Calculated properties

crystal & space group & functional & remark & result \\
\hline
trigonal MoTaCN & P31m, No. 157 & PBEsol & - & cell volume per atom 11.1 Å3/atom \\
tetragonal Y2VPO8 & I-4m2, No. 119 & WC & doubtful: it includes the strain energy of another functional's geometry & mixing energy relative to YPO4 and YVO4 in the I41/amd structure 6.799 meV per atom \\